Calculated properties

When zinc in an interstitial position in orthorhombic MgSiN$_{2}$ (No. 33) is calculated with DFT (r2SCAN), the E$_{bind}$ (single Zn interstitial) is -7.19 eV, the insertion voltage for a single Zn atom is -3.59 V, the ΔV on adding one Zn atom is 18.2 Å³ and the Δμ$_{tot}$ of the cell upon incorporation of a single Zn atom is 0.00 Bohr magnetons.